Simulation summary

## rhombohedral S1 Sb1 Sc2 (No. 160)
r2SCAN meta-GGA results
interband ε2 averaged over 800–2500 nm: 13

## orthorhombic intermetallic NbVNiIr (No. 47)
r2SCAN meta-GGA results
product of resistivity and electron mean free path along the least favourable axis: 11.9 ×10⁻¹⁶ Ω m²

## monoclinic cesium aluminum sulfide CsAl3S5 (No. 14)
r2SCAN+rVV10 results
avg. Bader vol. (Cs): 38.2 Å³
avg. Bader vol. (Al): 5.2 Å³
avg. Bader vol. (S): 35.7 Å³

## orthorhombic sodium lithium cadmium chloride Na2LiCdCl5 (No. 36)
r2SCAN meta-GGA results
distance to the convex hull: 31 meV per atom
atomisation energy per atom: 3.08 eV/atom
theoretical density: 2.77 g/cc

## orthorhombic lanthanum bismuth sulfide La3BiS6 (No. 36)
r2SCAN+rVV10 results
pressure coefficient of the band gap dE_g/dP: -54.4 meV/GPa
theoretical derivative of the band gap with respect to ln V: 3.10 eV
theoretical change in the smallest direct energy gap per unit volumetric strain: 1.58 eV
bulk modulus B: 57.0 GPa

## Zr9S2 (I41/amd)
r2SCAN meta-GGA results
shear modulus of elasticity: 54.2 GPa
Young's modulus: 140 GPa
Poisson's ratio: 0.29
theoretical density: 6.35 g/cc
bulk modulus B: 111 GPa
universal anisotropy index A^U: 0.06

## hexagonal intermetallic Au2InGa2 (No. 194)
r2SCAN meta-GGA results
4s-projected electron count per Ga site in the occupied bands: 1.3
occupied Ga 4s band centre relative to EF: -6.22 eV
4p-projected electron count per Ga site in the occupied bands: 2.0
occupied Ga 4p band centre relative to EF: -3.80 eV

## trigonal cesium magnesium mercury fluoride Cs3Mg2HgF9 (No. 164)
r2SCAN meta-GGA results
energy separation ΔE to the next valence band: 0.00 eV

## triclinic Br1 Cl6 H1 V1 (No. 1)
r2SCAN+rVV10 results
electric field gradient Vzz at V: 12.1 ×10²¹ V/m²
ηQ(V): 0.09
V NQCC (absolute value): 15.2 MHz
maximum vanadium nuclear quadrupole resonance (NQR) frequency: 3.26 MHz
electric field gradient Vzz at H: 2.32 ×10²¹ V/m²
ηQ(H): 0.02

## orthorhombic intermetallic YRhPt (No. 74)
r2SCAN meta-GGA results
V/N: 18.1 Å^3/atom

## C7H5KOS (C2/c)
r2SCAN+rVV10 results
CB effective mass mn* within the layers: 2.9 m_0
electron DOS mass mde: 2.2 m_0
electron effective density of states (Nc) at room temperature: 7.9e+19 per cm³
energy difference between the first and second conduction bands: 0.00 eV
effective mass of holes: 21 m_0
hole eff. mass (in-plane): 14 m_0

## tetragonal intermetallic Mg7Sn (No. 139)
r2SCAN meta-GGA results
bare Drude plasma energy: 6.89 eV
minimum unscreened ħω_p over polarizations: 6.51 eV
lowest plasmon energy: 11.66 eV
−ε1/ε2 at 633 nm: 1.6
solar absorptance at zero transmittance: 17 %
fraction of daylight transmitted by a 10-nm-thick film: 19 %

## tetragonal intermetallic BaMg6Zn2 (No. 123)
r2SCAN meta-GGA results
avg. Bader vol. (Ba): 29.4 Å³
avg. Bader vol. (Mg): 19.0 Å³
avg. Bader vol. (Zn): 38.3 Å³

## rhombohedral B4 Cr3 O12 Pb1 (No. 155)
r2SCAN+U results
electric field gradient Vzz at Pb: -6.70 ×10²¹ V/m²
ηQ(Pb): 0.00
electric field gradient Vzz at Cr: 1.24 ×10²¹ V/m²
ηQ(Cr): 0.15
Cr NQCC (absolute value): 4.50 MHz
maximum chromium nuclear quadrupole resonance (NQR) frequency: 2.26 MHz

## Na3LuCl6 (R-3)
r2SCAN+rVV10 results
electron DOS mass mde: 6.4 m_0
electron effective density of states (Nc) at room temperature: 4.1e+20 per cm³
energy difference between the first and second conduction bands: 0.02 eV
effective mass of holes: 4.1 m_0
hole DOS effective mass: 3.9 m_0
valence band effective density of states Nv at room temperature: 1.9e+20 per cm³

## CaAg2Zn2 (I4/mmm)
r2SCAN meta-GGA results
electric field gradient Vzz at Ca: 0.52 ×10²¹ V/m²
ηQ(Ca): 0.00
Ca NQCC (absolute value): 0.518 MHz
maximum calcium nuclear quadrupole resonance (NQR) frequency: 0.111 MHz
electric field gradient Vzz at Zn: -2.58 ×10²¹ V/m²
ηQ(Zn): 0.00